At the PET-OMat (a learned potential that was trained on PBE), at its own relaxed structure and not DFT's level, cerium monosilicide [Pnma] shows an E_f of -0.7 eV atom⁻¹.